DFT results

Calculations on the scandium indium oxide Sc7InO12 in Pm with HSE06 (remark: doubtful: it includes the strain energy of another functional's geometry) yield an excess enthalpy over a mechanical mixture of Pnma Sc2O3 and Pnma In2O3 of 6.195 meV/atom.